We ran PET-OMat-S (machine-learned potential) on HfMo5 [Cmmm] (on the lattice of VMo5) and found that its incompressibility is 299 GPa. We ran PET-OMAD-S (machine-learned potential) on Cu$_7$In [Fm-3m] and found that its incompressibility is 131 GPa. When Ti$_3$TaC$_3$ [Cmcm] is calculated with GFN1-xTB (tight binding), the incompressibility is 239 GPa. When Pb$_3$AsO$_4$F$_3$ [P1] is calculated with SevenNet-0 (machine-learned potential), the incompressibility is 12 GPa. When Sc2Co3Al [P63/mmc] is calculated with PET-OMat-S (machine-learned potential), the incompressibility is 127 GPa. We ran DFT-PBEsol on NaPb$_4$Ta$_3$O$_{12}$ [Im-3m] and found that its incompressibility is 148 GPa. When Ta$_7$Fe [I4/mmm] is calculated with DFT-PBEsol, the incompressibility is 215 GPa. When V3W2 [R-3m] is calculated with SevenNet-l3i5 (machine-learned potential), the incompressibility is 226 GPa. We ran MACE-MPA-0 (machine-learned potential) on Cr2Ru [P-3m1] and found that its incompressibility is 201 GPa. We ran DFT-PBEsol on LiSeO4 [P-1] and found that its incompressibility is 35 GPa. We ran SevenNet-l3i5 (machine-learned potential) on InAl3NSb3 [R3m] and found that its incompressibility is 52 GPa. We ran GFN1-xTB (tight binding) on Pb5CdSeTe5 [P3m1] and found that its incompressibility is 78 GPa. When Sr$_2$CdZnO$_2$S$_2$ [P3m1] (constrained to the Ba$_2$CdZnO$_2$S$_2$ lattice) is calculated with r2SCAN+rVV10, the incompressibility is 39 GPa. When Mo$_3$Rh$_2$Ni [P-6m2] is calculated with DFT-PBEsol, the incompressibility is 275 GPa. When Cs2Se4U [I4/mmm] is calculated with hybrid DFT (HSE06), the incompressibility is 23 GPa. When Ni$_4$Ag$_5$Cu [P4/mmm] is calculated with EAM (force field), the incompressibility is 124 GPa. In the lab, NbC (Fm-3m) shows a bulk modulus of 296 GPa. We ran MEAM (force field) on niobium carbide (NbC) [P6$_3$/mmc] and found that its incompressibility is 335 GPa. We ran SevenNet-0 (machine-learned potential) on Fe$_5$Pb$_2$Ge [I4/mmm] and found that its incompressibility is 116 GPa. When Ta$_5$Co$_4$Mo [P4/mmm] is calculated with DFT-PBEsol, the incompressibility is 244 GPa. We ran DFT (r2SCAN) on TiW2Al2 [P4/mbm] and found that its incompressibility is 193 GPa. When AuZn$_5$ [Cmmm] is calculated with MACE-MPA-0 (machine-learned potential), the incompressibility is 82 GPa. When ReFe [Pmma] is calculated with DFT-PBEsol, the incompressibility is 359 GPa. When In$_3$Te$_4$ [C2/m] is calculated with PET-OMat-S (machine-learned potential), the incompressibility is 23 GPa. When MgHg$_4$SSe$_4$ [R3m] is calculated with PET-OMat-S (machine-learned potential), the incompressibility is 43 GPa. When Ta$_2$MoAl$_7$Co [Cm] is calculated with DFT (r2SCAN), the incompressibility is 153 GPa. We ran PET-OMat-S (machine-learned potential) on RbCoC$_4$O$_4$ [I-4] and found that its incompressibility is 6 GPa. When Ag$_3$C [P6$_3$22] is calculated with PET-OMat-S (machine-learned potential), the incompressibility is 89 GPa. We ran MACE-MPA-0 (machine-learned potential) on lanthanum lutetium oxide (LaLuO$_3$) [Imma] and found that its incompressibility is 135 GPa. When Ti$_7$Ni$_6$ [R-3m] is calculated with MEAM (force field), the incompressibility is 144 GPa. When Os$_3$Pd$_4$ [C2/m] is calculated with DFT-PBEsol, the incompressibility is 282 GPa. When Cr$_5$Ru$_3$ [Cmmm] (constrained to the Cr$_5$Fe$_3$ lattice) is calculated with DFT (r2SCAN), the incompressibility is 297 GPa. When MgGeTeO6 [P312] (on the lattice of CdGeTeO6) is calculated with SevenNet-l3i5 (machine-learned potential), the incompressibility is 71 GPa.